Simulation summary

Crystal & Symmetry & Theory & Result \\
\hline
Sn4InPd3Ba2 & #115 & DFT (r2SCAN) & ⟨V_Bader⟩(Ba) 26.7 Å3; ⟨V_Bader⟩(Pd) 24.6 Å3; ⟨V_Bader⟩(In) 24.4 Å3; ⟨V_Bader⟩(Sn) 25.9 Å3 \\
Co2RbF6 & #12 & r2SCAN+U & ⟨V_Bader⟩(Rb) 27.1 Å3; ⟨V_Bader⟩(Co) 8.2 Å3; ⟨V_Bader⟩(F) 15.6 Å3 \\
AlZnSr & #62 & DFT (r2SCAN) & ⟨V_Bader⟩(Sr) 20.2 Å3; ⟨V_Bader⟩(Zn) 27.1 Å3; ⟨V_Bader⟩(Al) 25.3 Å3 \\
In2Se & P63/mmc & r2SCAN+rVV10 & ⟨V_Bader⟩(In) 25.6 Å3; ⟨V_Bader⟩(Se) 31.1 Å3 \\